Calculated properties

* HoUSe₄ (No. 12): r²SCAN+rVV10 average electron effective mass 7.20 m_e